First-principles data

Calculations on URuGa5 in P4/mmm with DFT (PBEsol) yield a net magnetization of 0.00 μ_B/atom.